vacuum-separated HfO2 (001) slab containing 6 cation layers and constructed from the monoclinic structure (space group P21/c), 26 Å² surface cell, 2 H2O added to each of the top and bottom faces | PBEsol on r²SCAN+rVV10 geometries (remark: the same calculation in r2SCAN+rVV10 missed its lab check) | surface energy γ (mean of both faces, relative to the crystal and free H2O at 0 K) -0.14 J m-2 | integral adsorption energy per H2O, starting from the uncovered film (negative for exothermic uptake) -1.514 eV